{"compound": "NaCdInBr6", "space_group": "P312", "method": "r2SCAN+rVV10", "cell volume per atom [Å^3/atom]": 30}
{"compound": "CsHPo", "space_group": "Amm2", "method": "r2SCAN+rVV10", "cell volume per atom [Å^3/atom]": 36}
{"compound": "Y2MnGaC", "space_group": "P4/mmm", "method": "r2SCAN", "cell volume per atom [Å^3/atom]": 19}
{"compound": "SrMgSb2", "space_group": "Pnma", "method": "r2SCAN+rVV10", "cell volume per atom [Å^3/atom]": 30}
{"compound": "CsAgRuCl6", "space_group": "C2", "method": "r2SCAN+rVV10", "cell volume per atom [Å^3/atom]": 31}
{"compound": "ScMnFe4", "space_group": "F-43m", "method": "r2SCAN", "cell volume per atom [Å^3/atom]": 14}
{"compound": "Ta5VW2", "space_group": "I4/mmm", "method": "r2SCAN", "cell volume per atom [Å^3/atom]": 17}
{"compound": "Y2CuIn", "space_group": "P4/mmm", "method": "r2SCAN", "cell volume per atom [Å^3/atom]": 24}
{"compound": "MoMnPt2", "space_group": "P4/mmm", "method": "r2SCAN", "cell volume per atom [Å^3/atom]": 15}
{"compound": "NaAu3ZrSe4", "space_group": "P-43m", "method": "r2SCAN+rVV10", "cell volume per atom [Å^3/atom]": 26}
{"compound": "Rb3TbY2Te6", "space_group": "C2/m", "method": "r2SCAN+rVV10", "cell volume per atom [Å^3/atom]": 37}
{"compound": "BaPd6Ga4", "space_group": "P-6m2", "method": "r2SCAN", "cell volume per atom [Å^3/atom]": 17}
{"compound": "Cs3Ge2I4Cl3", "space_group": "Imm2", "method": "r2SCAN+rVV10", "cell volume per atom [Å^3/atom]": 38}
{"compound": "CeAmIn6", "space_group": "P4/mmm", "method": "r2SCAN", "cell volume per atom [Å^3/atom]": 26}
{"compound": "TlMo6Se8", "space_group": "R-3", "method": "r2SCAN", "cell volume per atom [Å^3/atom]": 22}
{"compound": "Ho2(CO3)3", "space_group": "I213", "method": "r2SCAN", "cell volume per atom [Å^3/atom]": 13}